First-principles data

Formula & Space group & Case & Method & Work function [eV] & expt. \\
\hline
BaSc$_3$S$_4$ & R$\bar{3}$m, #166 & (01$\bar{1}$8) face & r²SCAN & 2.23 & - \\
BaAlC & R$\bar{3}$m, #166 & (01$\bar{1}$5) face & r2SCAN+rVV10 & 2.58 & - \\
W$_2$P & P2$_1$/m, #11 & (102) face & r²SCAN & 4.86 & - \\
Pd$_5$Tl$_3$ & Pmma, #51 & (011) face & r²SCAN & 4.34 & - \\
Pd$_5$Ge$_3$ & C2/c, #15 & (131) face & r²SCAN & 4.81 & - \\
TiNb2Co2NiSi3 & Pnma & (012) surface, no spin & r²SCAN & 4.18 & - \\
AlZr$_2$Te$_2$ & I4/mmm, #139 & (001) face & r2SCAN+rVV10 & 3.86 & - \\
Zr$_2$RhB$_6$ & Pbam, #55 & (311) face & r²SCAN & 4.28 & - \\
La$_2$Ni$_2$S & R$\bar{3}$m, #166 & (10$\bar{1}$7) face, spin polarisation off & PBEsol & 3.05 & - \\
HfFeCo & Imma, #74 & (110) face & r²SCAN & 3.85 & - \\
TbCo2P & Pnma & (211) surface, no spin & r²SCAN & 3.70 & - \\
Zr$_3$TaC$_4$ & C2/m, #12 & (101) face & r²SCAN & 3.56 & - \\
Ni$_4$B$_3$ & C222$_1$, #20 & (310) face, spin polarisation off & r²SCAN & 5.19 & - \\
Ti$_3$Mo$_2$Ru$_2$ & R$\bar{3}$m, #166 & (02$\bar{2}$1) face & r²SCAN & 3.55 & - \\
Mn$_4$FeCo$_3$ & Immm, #71 & (101) face & r²SCAN & 3.78 & - \\
CaNi$_3$B$_2$ & P6/mmm, #191 & (21$\bar{3}$0) face, spin polarisation off & PBEsol & 3.53 & - \\
Cr$_3$O$_5$ & Cmcm, #63 & (100) face & r²SCAN & 4.71 & - \\
WMoOsB & Cmc21 & (010) surface & r²SCAN & 5.03 & - \\
Fe$_2$Rh$_3$Zn & P$\bar{3}$m1, #164 & (10$\bar{1}$2) face & r²SCAN & 4.70 & - \\
palladium(II) selenide (PdSe) & P4$_2$/m, #84 & (110) face & r²SCAN & 5.47 & - \\
KCu$_2$Au$_3$ & P6/mmm, #191 & (30$\bar{3}$1) face & r2SCAN+rVV10 & 3.97 & - \\
YNi4P4 & P4/mmm & (101) surface, no spin & r²SCAN & 3.90 & - \\
Mn3ZnB4 & Pmmm, #47 & (013) slab & r²SCAN & 4.65 & - \\
HfCoGe & Pnma, #62 & (112) face & r²SCAN & 4.33 & - \\
Na$_5$B$_6$C$_2$N$_4$ & P$\bar{3}$, #147 & (0001) face & r2SCAN+rVV10 & 2.28 & - \\
Ag2Ru2O7 & Fd-3m & (211) surface & r²SCAN & 6.00 & - \\
Mg2Ir5ZnB2 & P4/mbm, #127 & (110) slab & r²SCAN & 4.40 & - \\
hafnium carbide (HfC) & P6$_3$/mmc, #194 & (10$\bar{1}$0) face & r²SCAN & 3.31 & HfC (Fm-3m): work function = 4 eV \\
Sc$_3$Ag$_2$Zn$_2$ & Immm, #71 & (110) face & r²SCAN & 3.70 & - \\
NaThIr$_3$Si$_3$ & P4/nmm, #129 & (001) face & r2SCAN+rVV10 & 2.13 & - \\
Zn2Ga4Cr3Te12 & C2/m & (001) surface & r2SCAN+rVV10 & 4.50 & - \\
MnFeSi & Pnma & (112) surface & r²SCAN & 4.50 & - \\